Simulation summary

r2SCAN predicts that Ti4Sn2N in Pbam has a d_NN(Ti–N) of 2.05 Å and a d_NN(Ti–Sn) of 2.78 Å.
r2SCAN gives Ca3NiAl3Sn2 in P-62m an ε_2 at 0.5 eV excluding the intraband (Drude) term of 8.6, an ε_2 at 0.75 eV excluding the intraband (Drude) term of 19, an ε_2 at 1 eV excluding the intraband (Drude) term of 41, an ε_2 at 1.25 eV excluding the intraband (Drude) term of 33, an ε_2 at 1.5 eV excluding the intraband (Drude) term of 24 and an ε_2 at 2 eV excluding the intraband (Drude) term of 24.
r2SCAN gives La2Pt3Ga5 in Ibam an ε_2 at 3 eV excluding the intraband (Drude) term of 12 and an ε_2 at 5 eV excluding the intraband (Drude) term of 9.0.
r2SCAN gives BaPtAuAs2 in P4/nmm an average Bader charge of Ba of 1.34 e, an average Bader charge of Pt of -0.68 e, an average Bader charge of Au of -0.35 e and an average Bader charge of As of -0.15 e.
r2SCAN gives Na4Ga3Ge3O12(BH4) in P-43n an EFG asymmetry (O) of 0.56, an O NQCC (absolute value) of 6.17 MHz and an O NQR frequency ν_NQR (highest line) of 1.75 MHz.
r2SCAN gives Zn5Ga in P-62m an ε_2 at 0.5 eV excluding the intraband (Drude) term of 62, an ε_2 at 0.75 eV excluding the intraband (Drude) term of 28, an ε_2 at 1 eV excluding the intraband (Drude) term of 35, an ε_2 at 1.25 eV excluding the intraband (Drude) term of 31, an ε_2 at 1.5 eV excluding the intraband (Drude) term of 38 and an ε_2 at 2 eV excluding the intraband (Drude) term of 56.
r2SCAN+rVV10 predicts that C16H16N2 in Cc has an effective mass of conduction electrons along a direction inclined 10° to the reciprocal lattice vector a* of 1.1 mₑ, an electron effective mass along b of 3.3 mₑ and an effective mass m_n* for electrons 10° away from the c axis of 4.9 mₑ.
r2SCAN predicts that V2Pt in Fmmm has a net spin moment of 0.00 μ_B/atom.